Rb2Tl3NpS6 [C2/m] was studied in r2SCAN+rVV10, where its calculated band-gap energy equals 0.7 eV.
Sc6PtBi2 [P-62m] was studied in r2SCAN, where its calculated band-gap energy equals 0.0 eV.
Within HSE06, sodium nickel fluoride (NaNiF3) [Cmcm] is found to have a calculated band-gap energy of 6.3 eV.
Within r2SCAN, TiWGe [Pnma] is found to have a calculated band-gap energy of 0.0 eV.
iron mononitride (FeN) [F-43m] was studied in GW (G0W0@HSE06), where its calculated band-gap energy equals 1.4 eV.
Within r2SCAN, Al11NiY [C2/m] is found to have a calculated band-gap energy of 0.0 eV.
TaMo15 [Pm-3m] was studied in r2SCAN, where its calculated band-gap energy equals 0.0 eV.
Within r2SCAN, ScNi8In3 [P3m1] is found to have a calculated band-gap energy of 0.0 eV.
Within HSE06, Ba2CrHfO6 [I4/mmm] is found to have a calculated band-gap energy of 1.8 eV.
Within HSE06, lanthanum fluorocarbonate (La(CO3)F) [P-62m] is found to have a calculated band-gap energy of 6.8 eV.
Within HSE06, HfNiO6Sr2 [Fm-3m] is found to have a calculated band-gap energy of 2.3 eV.
BeMnRbS3 [Cmcm] was studied in HSE06, where its calculated band-gap energy equals 1.2 eV.
AgDyF6Fr2 [Fm-3m] was studied in HSE06 (remark: 4f levels left out), where its calculated band-gap energy equals 5.1 eV.
Cl6HgMo [P-1] was studied in HSE06, where its calculated band-gap energy equals 1.7 eV.
Within HSE06, ZnSO4·H2O [C2/c] is found to have a calculated band-gap energy of 6.6 eV.
IO6PdTl [P312] was studied in HSE06, where its calculated band-gap energy equals 2.2 eV.
Within r2SCAN+rVV10, PuS3TlZn [Cmcm] is found to have a calculated band-gap energy of 0.5 eV.
FeHgO3 [P21/m] was studied in HSE06, where its calculated band-gap energy equals 0.1 eV.
Within HSE06, AcLiPt2Sn2 [P-3m1] is found to have a calculated band-gap energy of 0.0 eV.
TlNiNpSe3 [P21/m] was studied in HSE06, where its calculated band-gap energy equals 0.0 eV.
Within HSE06, C30H48O [P1] is found to have a calculated band-gap energy of 5.1 eV.
Within HSE06, Ag2As2BaCa [P-3m1] is found to have a calculated band-gap energy of 0.6 eV.
Within HSE06, CrEuF6 [Fm-3m] is found to have a calculated band-gap energy of 3.1 eV.
Within HSE06, lutetium tungstate (Lu2W3O12) [Pbcn] is found to have a calculated band-gap energy of 6.2 eV.
Within HSE06, AsBaN [P-6m2] is found to have a calculated band-gap energy of 0.4 eV.
scheelite-type lithium holmium fluoride was studied in HSE06 (remark: 4f levels left out), where its calculated band-gap energy equals 10.3 eV.
NiBSe3 [C2/m] was studied in HSE06, where its calculated band-gap energy equals 0.4 eV.
LiRhS4 [P21/c] was studied in HSE06, where its calculated band-gap energy equals 0.5 eV.
Within HSE06, melilite-type CuO7Si2Sr2 is found to have a calculated band-gap energy of 4.0 eV.
Cr6ErGe6 [Amm2] was studied in r2SCAN (remark: 4f levels left out), where its calculated band-gap energy equals 0.0 eV.
cobalt metastannate (CoSnO3) [R-3] was studied in HSE06, where its calculated band-gap energy equals 2.8 eV.
Within HSE06, GeMgNa2O4 [Pc] is found to have a calculated band-gap energy of 5.2 eV.